Calculated properties

clean TiN(100) vs. a-SiO2 with 4.1 OH/nm², initial uptake of W(CO)6 after the inhibitor butanethiol (100 Pa; a layer with a one-molecule gap in each cell wherever it stays), P_prec = 10 Pa by transition-state theory on optB88-vdW//r2SCAN+rVV10 (no better than guessing on published processes) (remark: r2SCAN+rVV10 missed its lab check on sticking probabilities; first steps on ideal surfaces, not a film's selectivity; one patch of a glass that a learned potential made; the slab has a lower form; this approach missed its lab check on selectivity; uptake on TiN(100) may be too high) => log₁₀ of the uptake-rate ratio of TiN(100) to SiO2 at 150 °C -23.9, log₁₀ of the uptake-rate ratio of TiN(100) to SiO2 at 250 °C -20.4